We ran B3LYP-D4/C-PCM on the first transition state in the aqueous cleavage of the In-P bond of In(OH)2(H2O)-PH2 (a cluster model of InP) by acetic acid (3 further explicit waters, etchant at 1 mol/L, a path on which the metal first binds the new group; at this point: In-O forms) and found that its In(central)–P(leaving) bond length is 2.492 Å, its unsigned wavenumber of the imaginary mode is 71 cm-1, its length of the partially formed In-O bond is 2.875 Å and its angle θ between the incipient bond and the bond to the leaving group (LG) is 80 °.